Formula	Space group	Functional	Result
RbSc3O5	Pnma	DFT (r2SCAN)	hole eff. mass (b direction) 2.9 m_e; hole mass parallel to the c-axis 4.5 m_e; mh* along a 9.9 m_e
LuCoH3	Cmcm	DFT (r2SCAN)	mh* along a 1.3 m_e; hole mass parallel to the c-axis 2.3 m_e; hole eff. mass (b direction) 3.0 m_e
LaWO4F	C2/m	DFT (r2SCAN)	hole mass 11° off [101] 13 m_e; hole mass 9° off [10−1] 19 m_e
MgHfV2O6	P1	r²SCAN+U	hole mass 8° off [111] 7.3 m_e; hole mass 12° off [1−11] 22 m_e
BaPdSc2Se4	Cmcm	DFT (r2SCAN)	mh* along a 0.55 m_e; hole mass parallel to the c-axis 1.1 m_e; hole eff. mass (b direction) 5.5 m_e
FrPb2Cl5	I4/mcm	r²SCAN+rVV10	hole eff. mass (ab plane) 2.3 m_e; hole mass parallel to the c-axis 12 m_e
K2Rh2GeO6	C2/m	DFT (r2SCAN)	mh* along a 10 m_e; hole eff. mass (b direction) 15 m_e
Na2CdPdF6	P21/c	DFT (r2SCAN)	hole mass 22° off [101] 8.7 m_e; hole eff. mass (b direction) 31 m_e
iridium(III) iodide	R-3	r²SCAN+rVV10	hole eff. mass (ab plane) 1.1 m_e; hole mass parallel to the c-axis 4.0 m_e
C7H5Br2NO2	P-1	r²SCAN+rVV10	effective mass of holes at 3° to the a-axis 2.1 m_e; hole effective mass at 24° from the normal to the ac plane 4.1 m_e; hole mass 7° off [1−1−1] 7.5 m_e
CrVO3	R-3	r²SCAN+U	hole eff. mass (ab plane) 14 m_e
Ni5O8	Imm2	r²SCAN+U	hole mass parallel to the c-axis 1.7 m_e; hole eff. mass (b direction) 2.1 m_e; mh* along a 2.3 m_e
SrNbSbO6	P-31c	DFT (r2SCAN)	hole eff. mass (ab plane) 6.9 m_e; hole mass parallel to the c-axis 6.6 m_e
Tm6PuO12	R-3	DFT (r2SCAN)	hole eff. mass (ab plane) 18 m_e; hole mass parallel to the c-axis 11 m_e
KLi2CuI4	I-42m	r²SCAN+rVV10	hole eff. mass (ab plane) 26 m_e; hole mass parallel to the c-axis 15 m_e
Pb3SI3Br	P21/m	r²SCAN+rVV10	hole eff. mass (b direction) 0.95 m_e; hole effective mass at 4° from the a* axis 1.1 m_e; hole band mass in a direction inclined at 4° to [001] 3.4 m_e
Ca2RuP4	Pbca	DFT (r2SCAN)	hole mass parallel to the c-axis 0.76 m_e; mh* along a 0.87 m_e; hole eff. mass (b direction) 3.1 m_e
Ba5Si2N6	C2/c	DFT (r2SCAN)	effective mass of holes at 21° to the a-axis 1.5 m_e; hole eff. mass (b direction) 2.0 m_e; hole mass 9° off [101] 5.2 m_e
anatase hafnia	I41/amd	DFT (r2SCAN)	hole eff. mass (ab plane) 1.6 m_e; hole mass parallel to the c-axis 2.2 m_e
RbNaPtH6	P312	DFT (r2SCAN)	hole eff. mass (ab plane) 1.5 m_e; hole mass parallel to the c-axis 4.2 m_e
RuSi4P4	P1	DFT (r2SCAN)	hole band mass in a direction inclined at 44° to [001] 0.79 m_e; hole effective mass mh* at 42° from [010] 1.4 m_e; hole effective mass at 19° from the a* axis 2.1 m_e
CmMnAsO	P4/nmm	DFT (r2SCAN)	hole eff. mass (ab plane) 0.41 m_e; hole mass parallel to the c-axis 18 m_e
GdErH2Br4	P-6m2	r²SCAN+rVV10	hole eff. mass (ab plane) 1.9 m_e; hole mass parallel to the c-axis 1.3 m_e
PbCu2SiS4	P3221	DFT (r2SCAN)	hole eff. mass (ab plane) 0.96 m_e; hole mass parallel to the c-axis 3.1 m_e
C7H6ClN5Zn	Cc	r²SCAN+rVV10	hole mass 17° off [101] 0.93 m_e; hole mass 7° off [10−1] 3.6 m_e
RbSrAsS4	P21/m	r²SCAN+rVV10	hole eff. mass (b direction) 0.38 m_e; hole mass 2° off [10−1] 12 m_e; hole mass 19° off [101] 22 m_e
NaAgSr2Cl6	R3	r²SCAN+rVV10	hole eff. mass (ab plane) 26 m_e; hole mass parallel to the c-axis 6.2 m_e
Na2Co2F7	C2/m	r²SCAN+U	hole eff. mass (b direction) 34 m_e
Rb2TiSi6O15	Cc	DFT (r2SCAN)	hole band mass in a direction inclined at 3° to [001] 4.1 m_e; hole effective mass at 3° from the a* axis 44 m_e
CsGdMnTe3	Cmcm	r²SCAN+rVV10	mh* along a 0.48 m_e; hole eff. mass (b direction) 2.4 m_e; hole mass parallel to the c-axis 3.2 m_e
CaLaAgSe2S	Cmcm	r²SCAN+rVV10	hole mass parallel to the c-axis 0.96 m_e; mh* along a 0.98 m_e; hole eff. mass (b direction) 1.8 m_e
Tl2CoCl2F2	C2/m	r²SCAN+U+rVV10	effective mass of holes at 4° to the a-axis 1.2 m_e; hole eff. mass (b direction) 2.2 m_e; effective hole mass along a direction tilted 4° from the normal to the a–b plane 4.5 m_e